Compound & Case & Functional & Remark & Reaction energy with each species adsorbed separately [eV] \\
\hline
step in which adsorbed N$_2$H$_4$ and adsorbed Cl react to give adsorbed NH$_2$NH and adsorbed HCl on Mo(110) & - & r²SCAN+rVV10//rev-vdW-DF2 & not checked against measurements & 1.34 \\
reaction Ru(cymene)* + O* → Ru(cyclo[C(CH(CH3)2)CHCHC(CH2)CHCH])* + OH* on Ru(0001) & cymene: p-cymene & optB88-vdW//rev-vdW-DF2 & this method puts whole depositions too far uphill & 0.50 \\